Computed values

According to PBEsol, trigonal CoZnOSe [P3m1, #156] has a bulk elastic modulus of 86 GPa.